Calculated properties

Formula	Symmetry	Method	Result
MgPrPO	#166	MACE-MPA-0 (machine-learned potential)	average volume per atom 19.4 Å3/atom
Zn$_3$Au$_5$	#123	r2SCAN+D3(BJ)+SOC	D(E) averaged from about 0.2 eV below to about 0.2 eV above E$_F$ 0.223 states/eV per atom